DFT results

crystal & case & functional & remark & Arrhenius activation energy E$_{a}$,des for desorption of the intact molecule, T = 250 °C [eV] & log10 of the rate coefficient for molecular desorption in s⁻¹ at 150 °C & log10 of the rate coefficient for molecular desorption in s⁻¹ at 250 °C & log10 of the rate coefficient for molecular desorption in s⁻¹ at 350 °C \\
\hline
amorphous SiO$_{2}$ with 4.1×10¹⁴ OH/cm² & bis(ethylcyclopentadienyl)ruthenium adsorbed on a full inhibitor layer of butanoic acid (bound by nPrCOOH + OH* → C4H7O2* + H2O; 3.4 per nm²), simulation cell cross-section 1.45 nm² & transition-state theory on optB88-vdW//r2SCAN+rVV10 & not checked against measurements; one patch of a glass that a learned potential made; the slab has a lower form; with estimated vibrations & 1.05 & 5.7 & 8.1 & 9.7 \\